First-principles data

formula & space group & case & experiment & theory & remark & result \\
\hline
MgGeO$_2$ & Pm, No. 6 & - & - & LDA & doubtful: it includes the strain energy of another functional's geometry & formation energy -1.97 eV per atom \\
H-LaBO3 & P21/m & (010) surface, 10.3 Å film & - & PBE+D4 & doubtful: it includes the strain energy of another functional's geometry & surface energy 1.19 J/m² \\
In$_2$GaPSb$_2$(010) surface & Imm2, No. 44 & 13.3 Å thin film & - & SCAN & - & work function 4.53 eV \\
CoPd & R-3m & - & CoPd (phase not stated): saturation moment per atom = 1.16 μB & WC & - & net magnetic moment 1.10 μB per atom \\
In2GaSb3 & P3m1 & neutral In vacancy (site 2 of 2), 24-atom cell & - & r²SCAN+D4 & - & density of states within about 0.4 eV of the Fermi level 0.380 states/eV per atom \\
LaLuO$_3$ & - & film with its surfaces parallel to the (11$\bar{2}$0) planes, ~8 Å thick, indexed on the ordered crystal's axes & - & PBE & - & electron affinity 1.38 eV \\
monoclinic NaOH & P21/m & - & - & r2SCAN & - & lattice constant a 3.380 Å; lattice constant b 3.373 Å; lattice constant c 5.721 Å; β of the conventional cell 105.9 ° \\
LiF & Fm-3m & (110) surface, 4.3 Å film & LiF (Fm-3m): surface energy = 0.34 J/m² (single crystal) & r2SCAN & - & surface energy 0.99 J/m² \\
zinc-blende BP(110) surface & - & 14.4 Å thin film & - & SevenNet-0 (machine-learned potential) & - & surface energy 1.26 J/m² \\
ordered Mg$_{0.5}$Zn$_{0.5}$Te(11$\bar{2}$0) surface & R3m, No. 160 & 8.8 Å thin film & - & PBE & doubtful: it includes the strain energy of another functional's geometry & surface energy 0.30 J/m² \\
Ir & - & (111) film, about 11 Å thick, with Pd for the outermost Ir & - & r2SCAN & - & work function 4.97 eV \\
NbVO$_5$ & Cc, No. 9 & neutral vacancy on the O sublattice (site 4 of 5), supercell size: 28 atoms, reference: pure elements & - & PBE & - & formation energy 4.13 eV \\
ordered Sn$_{0.5}$Si$_{0.5}$O$_2$(110) surface & I4$_1$/amd, No. 141 & 9.3 Å thin film & - & HSE06@PBE & - & theoretical band gap 3.39 eV \\
Si$_3$P$_4$ & P6$_3$/m, No. 176 & - & - & PBE & - & theoretical band gap 0.00 eV \\
Ni$_6$CuAu$_5$ & Pmm2, No. 25 & - & - & PBEsol & - & volume 15.0 Å³ per atom \\
Zr$_2$Fe & I4/mcm, No. 140 & - & - & PBEsol & - & density of states within about 0.4 eV of the Fermi level 1.096 states/eV per atom \\
CoCuAl & F-43m & (110) surface, 5.8 Å film & - & MACE-MPA-0 (machine-learned potential) & - & surface energy 1.22 J/m² \\
ordered W$_{0.5}$Mo$_{0.5}$STe & Cm, No. 8 & isolated sheet, 2L & - & rev-vdW-DF2 & - & ionization potential 5.20 eV \\
MoIr3 & Pm-3m & (111) surface, 6.7 Å film & - & LDA (VWN) & doubtful: it includes the strain energy of another functional's geometry & surface energy 2.85 J/m² \\
BN & Fmm2, No. 42 & isolated sheet, 1 ML & BN (hexagonal, P63/mmc): band gap = 5.9 eV (monolayer, 298 K, approximate value) & HSE06@PBE & - & theoretical band gap 5.65 eV \\
YLuN$_2$(110) surface & P4/mmm, No. 123 & 9.5 Å thin film & - & WC & doubtful: it includes the strain energy of another functional's geometry & surface energy 1.14 J/m² \\
ordered Ba$_{0.5}$Sr$_{0.5}$TiO$_3$ & Amm2, No. 38 & - & Ba0.5Sr0.5TiO3 (alloy, Pm-3m): optical gap = 3.2 eV (film, spin-coated at 8000 rpm on Si(100), annealed 850 C, reflectance Tauc plot) & r2SCAN & - & theoretical band gap 2.21 eV \\
Sc3Zr3FeTe2 & Amm2 & - & - & MACE-MPA-0 (machine-learned potential) & - & shear modulus (Hill average) 36.62 GPa; Young's modulus (Hill average) 94.48 GPa; Poisson's ratio (Hill average) 0.290; longitudinal speed of sound in a polycrystal 4.476 km/s; transverse speed of sound in a polycrystal 2.434 km/s; elastic Debye temperature 290.8 K \\
RuCo$_5$(001) surface & P2/m, No. 10 & 12.4 Å thin film & - & r2SCAN & - & work function 5.07 eV \\
GeSi$_{13}$ & R3m, No. 160 & neutral vacancy on the Si sublattice (site 9 of 13), 42-atom simulation cell, Si-rich chemical potentials & - & PBEsol & doubtful: it includes the strain energy of another functional's geometry & formation energy 3.51 eV \\
cassiterite (SnO$_2$) & - & (001)-oriented surface, 8.1 Å thin film & SnO2 (P42/mnm): band gap = 3.6 eV (n-type) & HSE06@PBE & - & theoretical band gap 1.92 eV \\
MnNi$_2$Si & Fm$\bar{3}$m, No. 225 & neutral vacancy on the Si sublattice, 32-atom supercell & - & PBEsol & - & mean outward shift of the defect site's first shell of neighbours 0.002 Å; largest shift of a host atom 0.032 Å \\
B$_2$AsSb(11$\bar{2}$0) surface & R3m, No. 160 & 7.1 Å thin film & - & PET-OMat-S (machine-learned potential) & - & surface energy 1.17 J/m² \\
ScAlPb$_4$Nb$_2$O$_{12}$ & Amm2, No. 38 & - & - & MACE-MPA-0 (machine-learned potential) & - & volume 13.6 Å³ per atom \\
MnSi2 & I4/mcm & (101) surface, 7.2 Å film & - & r2SCAN & doubtful: it includes the strain energy of another functional's geometry & surface energy 1.73 J/m² \\
Zr$_4$CN$_3$ & P4/mmm, No. 123 & neutral vacancy on the Zr sublattice (site 2 of 3), 32-atom supercell at +2.4% equibiaxial strain parallel to (001), pure elements as reservoirs & - & PET-OMat-S (machine-learned potential) & - & formation energy 4.44 eV \\
alpha-TiCl$_3$ & R$\bar{3}$, No. 148 & - & a = 6.158 Å (α, 298 K) & PBE+D3(BJ) & - & lattice constant a 5.955 Å; lattice constant c 17.61 Å \\